compound	space group	system	theory	remark	result
elementary step AlH(CH3)2* + RuF5* → AlH(CH3)2F* + RuF4* on Al/Ru-terminated RuAl(110)	-	-	harmonic transition-state theory on rev-vdW-DF2	this method missed its lab check on barriers; close to its periodic image, so may depend on the cell's size; only an estimate, as no saddle converged	log10(kf/s⁻¹) at 200 °C, per site at unit coverages 3.1; log10(kf/s⁻¹) at 300 °C, per site at unit coverages 4.9; log10(kf/s⁻¹) at 400 °C, per site at unit coverages 6.1; base-10 logarithm of the per-site reverse rate constant in s⁻¹ at 300 °C and unit coverages -3.4
amorphous ternary oxide containing gallium and zinc in a mole ratio of 2 to 1	-	Ga atom (bonded to 4 O; 3.74 Å from the defect) at an O vacancy with one H 2.3 Å away (charge -1; as H on metal; the missing O was bonded to 2 Ga and 1 Zn; the metals nearest to the vacant site are Zn at 1.2 Å, Ga at 1.7 Å, Ga at 2.5 Å, Ga at 3.0 Å and Ga at 3.1 Å)	HSE06 on r2SCAN geometries	such values missed their lab check; a learned potential made the glass; metals trap two of the electrons	⁷¹Ga quadrupole coupling C_Q (eQV_zz/h) -7.1 MHz
sapphire (aluminum(III) oxide)	-	Ir interstitial (Ir_i), charge -2, spin 1/2, about C1 symmetry, nucleus: Al with 4 O at 1.78 to 1.92 Å and 1 Ir at 2.21 Å, 2.21 Å from the atom with the most spin	DFT-HSE06	a lower, rearranged state exists; the isotropic part lacks core polarization	isotropic component of the aluminum-27 hyperfine interaction -14.9 MHz; b(²⁷Al) = (A∥ − A_iso)/2 0.72 MHz
Al3 Ni2	P-3m1	substitutional W impurity at the Ni site (W_Ni), chemical potentials bounded by the elemental phases or spontaneous vacancy formation, competing compounds not considered	PBEsol on r2SCAN geometries	not checked against measurements	solution energy of W under Ni-rich conditions, relative to bulk W 3.81 eV; solution energy of W under Al-rich conditions, relative to bulk W 2.26 eV
bare Ta(110)	-	O atom (bonded to H and C, and to 2 Ta of the surface) of intact adsorbed acetic acid, coverage 0.81 per nm²	PBEsol ΔSCF on r2SCAN+rVV10 geometries	at best metastable, as a reacted form is lower	O 1s core-level binding energy relative to EF (calibrated against one experimental peak) 534.21 eV
amorphous ternary oxide containing gallium and zinc in a mole ratio of 1 to 1	-	O atom (bonded to 1 Ga and 2 Zn at 1.81 to 1.91 Å), undefected host, quenched structure no. 7	LAK on r2SCAN geometries	such values missed their lab check; a learned potential made the glass	C_Q (e²qQ/h) of ¹⁷O 4.42 MHz
w-aluminium nitride	-	pair made of a substitutional Zr impurity at the Al site and a N self-interstitial (Zr_Al–N_i), charge state -2, Cs symmetry	PBEsol at r2SCAN's lattice	-	mean N–Al distance over 3 neighbors of the defect N atom in a 72-site cell with one k-point 1.985 Å
Ru(0001), with a quarter layer of O in hcp hollows (2×2)	-	surface Ru atom (bonded to O and 9 Ru, and to S of the adsorbate; 1.1 Å below the adsorbate-free surface's top heavy atom; one of 2 alike) beside intact adsorbed SF4, coverage 0.99 per nm²	RPBE ΔSCF on r2SCAN+rVV10 geometries	its lab check passed, but had no case like this; at best metastable, as a reacted form is lower; a bond of the surface opens	Ru 3d5/2 core-level binding energy relative to EF (calibrated against one experimental peak) 279.98 eV; Ru 3d5/2 binding energy shift relative to the substrate peak -0.02 eV
antiparallel bilayer of H-WTe2 in AbA CbC stacking	-	site letters run upward through the stack, cations lowercase and anions uppercase	HSE06 on r2SCAN+rVV10 geometries	not checked against measurements	calculated bandgap 1.47 eV
wurtzite gallium mononitride	P63mc	pair made of a substitutional B impurity at the Ga site and a N self-interstitial (B_Ga–N_i), charge -1, Cs symmetry, local vibrational mode: the 9th highest of 10, in a phonon gap	DFT-r2SCAN	its lab check passed, but had no case like this	¹¹B→¹⁰B isotope shift of the harmonic frequency for the defect's B atom 1.4 cm^-1; Δω_harm (¹⁴N → ¹⁵N at the defect N) -0.6 cm^-1; isotopic shift in harmonic frequency on replacing ¹⁴N with ¹⁵N at a site 1.65 Å from the defect's B -6.1 cm^-1
bare (010) β-Ga2O3	-	surface O atom (bonded to H and 2 Ga; level with the adsorbate-free surface's top heavy atom) beside the adsorbed product of the step NH3 → NH2* + H* (NH3 dissociates at a bond to H), coverage 0.73 × 10¹⁴ cm⁻²	HSE06 ΔSCF on r2SCAN+rVV10 geometries	its lab check passed, but had no case like this; the surface is metastable, as it has a lower form; the product may have lower forms	O 1s BE (vs. E_vac of the adsorbate-free surface, one-point calibration to experiment) 538.59 eV; O 1s binding energy shift relative to the substrate peak 2.30 eV
h-boron nitride	-	pair made of a substitutional Mg impurity at the B site and a N-site vacancy (Mg_B–V_N), at the measured lattice, charge +1, spin 1/2, about Cs symmetry, nucleus: Mg with 3 N at 1.98 to 2.19 Å, part of the defect, 1.98 Å from the atom with the most spin	DFT-HSE06	the isotropic part lacks core polarization	²⁵Mg isotropic hyperfine coupling constant 11.4 MHz; anisotropic ²⁵Mg hyperfine coupling constant b (A∥ = a + 2b) -0.91 MHz
Au(111) (clean surface)	-	ordered monolayer of the carboxylic acid C8H8O2 (R-COOH → RCOO* + ½ H2, R = benzyl), Γ = 4.58 molecules nm⁻², 2/cell	optB88-vdW on rev-vdW-DF2 geometries	not checked against measurements; noisy by about 0.05 eV; without the herringbone reconstruction	work function Φ of the uncoated substrate 5.50 eV
Ir(111), with a quarter layer of O in fcc hollows (2×2)	-	surface Ir atom (bonded to O and 9 Ir, and to N of the adsorbate; 1.1 Å below the adsorbate-free surface's top heavy atom; one of 2 alike) beside intact adsorbed NH, coverage 0.98 per nm²	r2SCAN+rVV10	-	r(Ir-O) 2.06 Å; shortest Ir–Ir bond 2.66 Å; maximum Ir–Ir bond length 2.87 Å; bond length between surface Ir and adsorbate N 2.01 Å
uncovered (110) surface of GeO2 in the rutile structure	-	reaction Ge* + WF6(g) → [1 W in Ge's place, with 2 F adsorbed]* + GeF4(g) at a top Ge atom (originally bonded to 5 O), 1.43 nm² slab cell	rev-vdW-DF2//r2SCAN+rVV10	not checked against measurements; sensitive to the slab's thickness	ΔE of the conversion reaction -0.43 eV
TMS-functionalized amorphous SiO2 with 2.1 O-TMS groups/nm² and 2.1 OH groups/nm²	-	etch step (*O)3Si(OSi(CH3)3) + HCl(g) → (*O)3SiCl + Si(CH3)3(OH)(g) (HCl replacing OSi(CH3)3), Si site, reactant r(Si-O) = 1.59, 1.61, 1.65, 1.65 Å, rupture of the 1.59 Å bond, A_cell = 1.45 nm²	r2SCAN+rVV10	one patch of a glass that a learned potential made; one site of one small amorphous model; the saddle covers only a later part of the step; charges from the smooth valence density	AIM atomic charge of the reacting Si at the TS geometry 3.16 e; AIM atomic charge of the reacting O at the TS geometry -1.49 e; AIM atomic charge of the reacting Cl at the TS geometry -0.75 e; AIM atomic charge of the reacting H at the TS geometry 0.66 e